DFT results

r²SCAN gives takedaite (Ca$_3$B$_2$O$_6$) a bulk modulus of 97 GPa. r2SCAN+rVV10 predicts that CsGaCl4 (space group Pnma) has a bulk modulus of 13 GPa. r2SCAN+rVV10 gives Nb$_5$Se$_8$ (space group P6$_3$/mmc) a bulk modulus of 82 GPa. r2SCAN+rVV10 predicts that YSi3 (space group P-6m2) has a bulk modulus of 88 GPa. r²SCAN predicts that Al$_{12}$Ba$_8$NaSbO$_{24}$ (space group Pm-3m) has a bulk modulus of 93 GPa. r2SCAN+U predicts that Mn$_5$TiP$_6$O$_{24}$ (space group P1) has a bulk modulus of 131 GPa. r2SCAN+rVV10 predicts that As$_2$Se$_2$S (space group C2/m) has a bulk modulus of 25 GPa. r²SCAN gives Ti$_{12}$Zn$_5$LiO$_{30}$ (space group Cm) a bulk modulus of 159 GPa.